DFT results

formula; method; remark; hole barrier [eV]
crystalline W deposited on a-HfO2, with 2 interfacial O atoms per nm²; r2SCAN with HSE06 band edges; "a learned potential made the glass; doubtful"; 3.904